Q: What does transition-state theory on optB88-vdW//r²SCAN+rVV10 give for B2H6 adsorbed on clean p(2×2)-reconstructed Si(100) surface with asymmetric dimers (simulation cell cross-section 1.18 nm²) (remark: not checked against measurements)?
A: The molecular desorption activation energy from the local Arrhenius slope at 250 °C is 0.36 eV, the lg(k_des/s⁻¹), molecular desorption, T = 150 °C is 11.1, the lg(k_des/s⁻¹), molecular desorption, T = 250 °C is 11.9, the lg(k_des/s⁻¹), molecular desorption, T = 350 °C is 12.5 and the lg(k_des/s⁻¹), molecular desorption, T = 450 °C is 12.9.

Q: What does HSE06 ΔSCF on r²SCAN+rVV10 geometries give for a surface O atom (bonded to H, and to C of the adsorbate; accepting an H bond from O, donating an H bond to O; 1.3 Å above the adsorbate-free surface's top heavy atom) beside reacted COF2 (turned into CHF2O2 (with OH from the slab, on Si)) on hydroxylated α-cristobalite SiO2(101) (single silanols, 4.9 OH/nm²) (θ = 0.61 nm⁻²) (remark: its lab check passed, but had no case like this; other products may be lower)?
A: The O 1s XPS peak position on a binding-energy scale zeroed at the adsorbate-free surface's vacuum level and calibrated with one measured line is 539.42 eV and the XPS chemical shift of O 1s from the substrate component is 1.47 eV.

Q: What does DFT-r2SCAN give for an O atom (bonded to 1 In, 1 Ga and 1 Zn; 3.92 Å from the defect) at interstitial H (charge -1; as H on metal; nearest metals Ga at 1.6 Å, Zn at 1.8 Å, Ga at 2.9 Å, In at 3.0 Å and Ga at 3.2 Å) in InGaZnO4 (amorphous) (remark: not checked against measurements; a learned potential made the glass; usually not the lowest form at this charge; without the cell's charged background, about 0.2 eV higher per unit of positive charge; with the core hole its sign may differ)?
A: The initial-state O 1s binding energy relative to the average for oxygen in the defect-free film is -0.32 eV and the initial-state O 1s core-level binding energy shift relative to the same atom in the defect-free structure is -0.08 eV.

Task: estimate the DFT-r2SCAN result for an O atom (bonded to 1 In, 1 Ga and 2 Zn; to 1 In, 1 Ga and 3 Zn without the defect; 3.41 Å from the defect) at an O vacancy (charge +2; the missing O was bonded to 1 In and 2 Ga; nearest metals Ga at 2.6 Å, In at 2.7 Å, Ga at 2.8 Å, Zn at 3.3 Å and Ga at 3.3 Å) in amorphous In-Ga-Zn oxide (In:Ga:Zn = 2:1:2) (remark: not checked against measurements; a learned potential made the glass; without the cell's charged background, about 0.2 eV higher per unit of positive charge; with the core hole its sign may differ).
Answer: initial-state O 1s binding energy relative to the average for oxygen in the defect-free film -0.37 eV and initial-state O 1s core-level binding energy shift relative to the same atom in the defect-free structure 0.15 eV

Task: estimate the DFT-r2SCAN result for F on S's site next to interstitial H in 2H-MoS2 (P63/mmc) (2H polytype, at the measured lattice, charge 0).
Answer: partial charge q from Bader analysis of one Mo atom 2.3 Å away from the defect center, the lower in signed value of 2 types there 1.18 e, q_Bader(Mo) at 2.3 Å from the defect centre (mean of 2 atoms, higher-valued of 2 distinct sets there) 1.37 e, Bader charge of one S atom 2.8 Å from the defect center -0.68 e, mean Bader charge per atom for 2 S atoms lying 3.0 Å from the defect center -0.61 e, mean Bader charge per atom for 2 S atoms lying 3.1 Å from the defect center -0.64 e and mean Bader charge per atom for 2 S atoms lying 3.4 Å from the defect center -0.59 e

Q: What does r²SCAN+rVV10 give for monoclinic HfO2, space group P21/c, doped with beryllium (3.12% of cation sites) and containing 1.56% compensating oxygen vacancies (Hf31BeO63 SQS supercell, one configuration, matched to the polar phase's (111) plane at 0% biaxial strain, own lowest-energy orientation) (remark: the monoclinic phase is strongly distorted)?
A: The volume per cation is 34.78 Å^3 and the average in-plane stress (positive = tensile, negative = compressive) is 2.3 GPa.

Task: estimate the RPBE-D3//r²SCAN+rVV10 result for ZrCl4 adsorbed on fluorinated rutile SnO2(110) with 4.7 terminal and 4.7 bridging F per nm² (non-dissociative adsorption, θ = 0.78 nm⁻²) (remark: not checked against measurements; partly dissociated, with a bond stretched by over 18%; depends on the slab's thickness; a bond of the surface opens).
Answer: electronic adsorption energy ΔE_ads, exothermic negative -0.80 eV

Q: What does DFT-r2SCAN give for a Ga atom (bonded to 4 O; 3.91 Å from the defect) at interstitial H (charge -1; as H on metal; nearest metals Zn at 1.7 Å, In at 1.9 Å, Ga at 2.9 Å, Zn at 3.4 Å and Zn at 3.5 Å) in amorphous indium gallium zinc oxide with an atomic ratio of In:Ga:Zn = 1:1:2 (remark: such values missed their lab check; a learned potential made the glass; usually not the lowest form at this charge)?
A: The ⁷¹Ga C_Q is 24.9 MHz and the asymmetry parameter η of the electric field gradient tensor is 0.65.

Q: What does r²SCAN-D4//ωB97X-D3(BJ) give for gaseous Me2SO2 (name: dimethyl sulfone) (remark: not checked against measurements; the ion is at best metastable)?
A: The VDE (fragmented anion, loosely held together) is 2.60 eV.

Q: What does PBE0-D3(BJ) give for the gas-phase reaction Ta(iBu)Cl4 → TaHCl4 + Me2C=CH2 (remark: not checked against measurements; the saddle lies below the separated products)?
A: The single-step enthalpy barrier at 298 K is 84.6 kJ mol⁻¹ and the single-step entropy of activation, ΔS‡, at 298 K and 1 bar is -18 J/(mol K).

Task: estimate the PBEsol ΔSCF on r²SCAN+rVV10 geometries result for a surface O atom (bonded to 2 Mo, and to B of the adsorbate; 0.6 Å above the adsorbate-free surface's top heavy atom) beside reacted BCl3 (split into BCl2 (on Mo and O) and Cl (on Mo)) on (110) surface of molybdenum with a 2×1 superstructure of oxygen in threefold hollows at half-monolayer coverage (θ = 0.89 nm⁻²) (remark: its lab check passed, but had no case like this; other products may be lower).
Answer: O 1s core-level binding energy relative to E_F (calibrated against one experimental peak) 531.74 eV

Task: estimate the DD-PBE0 on HSE06 geometries result for a hafnium monovacancy in Hf1 O4 Si1 (I4_1/amd, No. 141) (charge -3, spin 1/2, about Cs symmetry, nucleus: Hf with 8 O at 1.96 to 2.36 Å, 2.35 Å from the atom with the most spin) (remark: this charge is never the stable one; the isotropic part lacks core polarization).
Answer: isotropic hyperfine coupling constant of ¹⁷⁷Hf -12.5 MHz and ¹⁷⁷Hf anisotropic hyperfine parameter b (A∥ = a + 2b) -0.53 MHz

Task: estimate the DFT (LDA) result for layered hexagonal (held flat) Al0.75Sc0.25N with Ga on 8.33% of the cation sites (clamped to the wurtzite phase's (0001) plane at -2% biaxial strain, one quasi-random Al32Sc12Ga4N48 cell) (remark: not checked against measurements).
Answer: ΔE relative to the wurtzite film 426.2 meV per formula unit

Q: What does rev-vdW-DF2 give for SiH2CH3/NiSi2(111) (Si-terminated)?
A: The shortest adsorbate-surface Si-Si bond length is 2.35 Å, the C–H bond length in the adsorbate is 1.10 Å, the C–Si bond length in the adsorbate is 1.88 Å and the Si–H bond length in the adsorbate is 1.50 Å.

Q: What does RPBE//r²SCAN+rVV10 give for a neutral Bi atom on Si's site in clean (001) surface of silicon with 2×1 periodicity (periodic surface cell, 2.36 nm²) (remark: r2SCAN+rVV10 missed its lab check)?
A: The E_seg(9→6), negative = favourable is -0.13 eV.

Task: estimate the r²SCAN+rVV10 result for free-standing 2H-WS2 ML with Zr at one W site and an H atom adsorbed beside it (remark: the same atoms are lower as another defect; such values missed their lab check).
Answer: E(0/1−) - E_VBM 0.70 eV, E_CBM - E(0/1−) 1.27 eV and ε(0/-1) vs. vacuum -5.25 eV

Task: estimate the CCSD(T)//ωB97X-D3(BJ) result for the gas-phase dissociation SnOBr → SnBr + O (remark: not checked against measurements).
Answer: dissociation energy at 0 K 3.33 eV

Task: estimate the ωB97M-V/SMD//B3LYP-D4 result for Si-H bond cleavage in Si(GeH3)F2-H (a cluster model of SiGe) by F⁻ in aqueous solution (3 extra explicit H2O, [etchant] = 1 M, associative pathway) (remark: this method missed its lab check).
Answer: electronic energy of the entrance-channel complex relative to the separated-reactant asymptote -23.1 kJ mol⁻¹, E_el(INT1, adduct) − E_el(separated reactants) -82.3 kJ mol⁻¹, electronic energy of the second transition state relative to the separated reactants (Si-O forms and Si-F breaks) -14.1 kJ/mol, relative electronic energy of the second intermediate (adduct, separated reactants set to zero) -44.1 kJ mol⁻¹, electronic energy of the third transition state (formation of the Si–F bond) with respect to the isolated reactants -13.9 kJ mol⁻¹ and electronic energy of the third intermediate (an adduct) with respect to the isolated reactants -56.3 kJ mol⁻¹

Task: estimate the DFT (LDA) result for tetragonal (P42/nmc) HfO2 with Y on 12.5% of the cation sites, Ge on 6.25% of the cation sites and compensating vacancies on 3.12% of the O sites (stress-free, one quasi-random Hf26Y4Ge2O62 cell) (remark: the same calculation in r2SCAN+rVV10 missed its lab check; the tetragonal cell is distorted, and is tetragonal only on average).
Answer: energy difference from the polar Pca2_1 phase, E − E(Pca2_1) -44.7 meV per formula unit

Task: estimate the binary-encounter-Bethe (BEB) theory on Hartree-Fock orbitals with an ωB97M-V threshold result for gaseous Al(OAc)3 (name: tris(acetato)aluminium) (remark: not checked against measurements).
Answer: total electron-impact ionization cross section at 12 eV 0.113 Å², total electron-impact ionization cross section at 15 eV 0.972 Å², total electron-impact ionization cross section at 20 eV 4.61 Å², total electron-impact ionization cross section at 30 eV 11.8 Å², total electron-impact ionization cross section at 50 eV 19.0 Å² and total electron-impact ionization cross section at 70 eV 21.4 Å²

Task: estimate the DFT-PBEsol result for layered h-Al0.67Sc0.33N (constrained flat) doped with 4.17 cat.% Be and with O on 4.17% of the anion sites (fully relaxed, single Al30Sc16Be2N46O2 SQS) (remark: not checked against measurements).
Answer: cell parameter a 3.427 Å and unit-cell parameter c 4.267 Å

Q: What does r²SCAN ΔSCF give for an O atom (neighbours Ga at 1.83 Å (which has 4 O), In at 2.10 Å (6 O), In at 2.14 Å (5 O)) in amorphous indium gallium zinc oxide with an atomic ratio of In:Ga:Zn = 1:2:1 (non-defective cell, melt-quench realization 4) (remark: not checked against measurements; a learned potential made the glass)?
A: The oxygen 1s core-level binding energy minus its mean value in the film without defects is -0.04 eV.

Q: What does HSE06 (partly with r²SCAN force constants) + T-matrix and Boltzmann transport give for a nitrogen interstitial in cubic BAs (F-43m, No. 216) (q = -1, n_def = 1 × 10²⁰ cm⁻³, no scattering by free carriers) (remark: the same calculation in r2SCAN missed its lab check on dopants that give free carriers; from a small supercell, whose images affect the defect strongly; rough, as an atom is too loosely held to be harmonic; rough, as it relaxed to another structure than r2SCAN's; that move may be an artifact of one k-point; rough, as its distortion may be an artifact of one k-point)?
A: The κ_lat at 300 K with defect-induced IFC changes alone (defect mass set to zero) is 220 W m⁻¹ K⁻¹.

Q: What does r²SCAN+rVV10 give for In-doped wurtzite AlN with In on 8.33% of cation sites ((0001)-oriented film at 0% biaxial strain, single Al44In4N48 special quasirandom structure)?
A: The average Born effective charge of Al perpendicular to the c axis is 2.54 e, the mean Born dynamical charge of Al along [0001] or [001] (c axis) is 2.69 e, the average Born effective charge of In perpendicular to the c axis is 2.61 e, the mean Born dynamical charge of In along [0001] or [001] (c axis) is 2.82 e, the average Born effective charge of N perpendicular to the c axis is -2.55 e and the mean Born dynamical charge of N along [0001] or [001] (c axis) is -2.70 e.

Q: What does optB88-vdW on rev-vdW-DF2 geometries give for an ordered monolayer of the carboxylic acid C11H5F17O2 (R-COOH → RCOO* + ½ H2, R = 1H,1H,2H,2H-perfluorodecyl) on bare TiN(100) (3.74 molecules per nm², 2 per cell) (remark: this kind of calculation missed its lab check; such changes were mostly too negative; noisy by about 0.05 eV)?
A: The change in work function after coating (Δφ) is 2.30 eV.

Q: What does rev-vdW-DF2 with spin-orbit coupling give for a 4-layer stack of BN in Ab Bc Ca Bc stacking (stacking sequence read from the bottom up, capital letters denote anions) (remark: not checked against measurements)?
A: The E_v(K) vs. top-surface vacuum level is -5.897 eV, the VBM weight on layer 1 from the bottom is 100 %, the VBM weight on layer 2 from the bottom is 0.00 %, the VBM weight on layer 3 from the bottom is 0.00 %, the VBM weight on layer 4 from the bottom is 0.00 % and the E_CBM(M) − E_vac (top side) is -1.748 eV.

Q: What does harmonic transition-state theory on RPBE//rev-vdW-DF2 give for the decomposition of adsorbed AlH to Al and H adatoms over aluminum-terminated Al3Ta(110)?
A: The log10 of the forward rate coefficient in s⁻¹ at 200 °C is 12.8, the log10 of the forward rate coefficient in s⁻¹ at 300 °C is 12.9, the log10 of the forward rate coefficient in s⁻¹ at 400 °C is 12.9 and the log10(k_rev/s⁻¹) at 300 °C, per site at unit coverages is 11.7.

Task: estimate the ωB97X-D3(BJ) result for the gas-phase abstraction AlH(CH3)2 + OH → AlH(CH2)(CH3) + H2O.
Answer: entropy of reaction at 298 K and 1 bar 2.0 J/(mol K) and ZPE correction to ΔH_rxn 1.5 kJ mol⁻¹

Task: estimate the B2GP-PLYP-D3(BJ)//ωB97X-D3(BJ) result for gaseous Fe(acac) (name: (acetylacetonato)iron) (remark: not checked against measurements; a ground state's spin is unsure).
Answer: ionisation energy (vertical) 6.59 eV, IE_ad 6.20 eV and adiabatic electron affinity (EA_a) 0.45 eV

Task: estimate the TASK result for vacant O site near the boundary between non-crystalline HfO2 and non-crystalline InGaZnO4 (site in the amorphous InGaZnO4 film, 2.8 Å off interface 2, bonds to 1 gallium, 2 indium and 1 zinc) (remark: one site in one model; shallow levels aren't counted; the defect moves or rebonds away from this site; a lower structure may be missing).
Answer: equilibrium charge state over the entire bandgap of amorphous InGaZnO4 2 e

Task: estimate the optB88-vdW//rev-vdW-DF2 result for CH2_ads on platinum (111) (remark: the same calculation in rev-vdW-DF2 missed its lab check).
Answer: E_form using CH4 gas and H2 gas as references 0.77 eV

Task: estimate the r²SCAN ΔSCF on HSE06 geometries result for a Si atom (bonded to 4 Si at 2.35 to 2.37 Å; 7.2 Å into the Si from the Si/SiO2 interface at the channel's upper face) in a stack of Hf0.5Zr0.5O2/SiO2 on Si(001) (remark: atoms' shifts narrowly missed their lab check; one small model of the interface; the frozen core made Si's shifts 12% too large in test molecules).
Answer: Si 2p binding energy shift relative to the average inside the Si layer 0.00 eV